Calculated properties

Zn3Se2Te [P3m1], Br_Se defect (site 1 of 4), 1-in-16 replacement | r²SCAN | cell length a: 4.141 Å | cell parameter along the c axis: 20.20 Å | doped-site bond distance d_avg, averaged over the 4 nearest neighbours: 2.746 Å | relative variation of the volume per atom: 1.366 %
Mo2Nb3HfN6 [P3m1] | r²SCAN | cell length a: 2.967 Å | cell parameter along the c axis: 16.67 Å
Ca2Mg3Ga [R-3m], In substituting for Ga, 1 in 4 | r²SCAN | cell length a: 6.032 Å | cell parameter along the c axis: 14.90 Å | doped-site bond distance d_avg, averaged over the 6 nearest neighbours: 3.091 Å | relative variation of the volume per atom: 1.476 %
InPd2Yb2 [P4/mbm], Cd_In defect, 1-in-6 replacement | r²SCAN | cell length a: 7.492 Å | cell parameter along the c axis: 3.876 Å | doped-site bond distance d_avg, averaged over the 4 nearest neighbours: 2.942 Å | relative variation of the volume per atom: -0.003 %
PbRb2O3 [Pnma], In_Pb defect, 1-in-4 replacement | r²SCAN | cell length a: 6.075 Å | length of lattice vector b: 10.92 Å | cell parameter along the c axis: 7.333 Å | doped-site bond distance d_avg, averaged over the 5 nearest neighbours: 2.142 Å | relative variation of the volume per atom: -0.488 %
Zn2Hg2Cd3S7 [Cm], Ga_Hg defect (site 1 of 2), 1-in-6 replacement | r²SCAN | cell length a: 6.999 Å | length of lattice vector b: 4.041 Å | cell parameter along the c axis: 23.57 Å | doped-site bond distance d_avg, averaged over the 4 nearest neighbours: 2.306 Å | relative variation of the volume per atom: -0.589 %
RhRuBaP2 [I-4m2] | r²SCAN | cell length a: 3.979 Å | cell parameter along the c axis: 12.60 Å | density ρ: 6.716 g cm⁻³ | mean distance to the closest neighbouring atom: 2.544 Å | shortest interatomic contact: 2.325 Å
TaW3S5Se3 [P3m1], Sb substituting for W (site 1 of 3), 1 in 9 | r2SCAN+D3(BJ) | cell length a: 3.312 Å | cell parameter along the c axis: 25.02 Å | doped-site bond distance d_avg, averaged over the 6 nearest neighbours: 2.619 Å | relative variation of the volume per atom: 2.834 %